boron nitride (BN) (space group F$\bar{4}$3m), vacancy on the B sublattice complexed with an O-on-N substitution (V$_\text{B}$–O$_\text{N}$), charge 0, spin 1, about C3v symmetry, nucleus: N with 3 B at 1.51 to 1.52 Å, with the most spin, mean of 3 alike
functional: r2SCAN on HSE06 geometries
remark: in a test radical the isotropic part was over 25% off the all-electron value
¹⁴N Fermi contact hyperfine constant: 30.3 MHz
dipolar hyperfine coupling T of ¹⁴N (A∥ = A$_{iso}$ + 2T): 14.1 MHz

wurtzite aluminum nitride, Y-on-Al substitution complexed with an O-on-N substitution (Y$_\text{Al}$–O$_\text{N}$), charge 0, spin 1/2, about C1 symmetry, nucleus: N with 4 Al at 1.86 to 1.91 Å, 1.91 Å from the atom with the most spin
functional: PBEsol on HSE06 geometries
remark: this charge is never the stable one
¹⁴N Fermi contact hyperfine constant: 43.9 MHz
dipolar hyperfine coupling T of ¹⁴N (A∥ = A$_{iso}$ + 2T): 2.13 MHz
e²Qq/h (¹⁴N): -0.23 MHz
∫(ρ↑ − ρ↓) dV over the atom's Voronoi cell: 0.069 electrons

wurtzite gallium nitride (space group P6$_3$mc), Be in an interstitial position complexed with a Li-on-Ga substitution (Be$_\text{i}$–Li$_\text{Ga}$), charge +1, spin 1/2, about Cs symmetry, nucleus: N with 1 Li at 1.93 Å and 3 Ga at 1.95 to 2.03 Å, with the most spin
functional: DD-PBE0 on HSE06 geometries
¹⁴N Fermi contact hyperfine constant: 22.1 MHz
dipolar hyperfine coupling T of ¹⁴N (A∥ = A$_{iso}$ + 2T): 33.8 MHz
e²Qq/h (¹⁴N): 4.03 MHz
∫(ρ↑ − ρ↓) dV over the atom's Voronoi cell: 0.713 electrons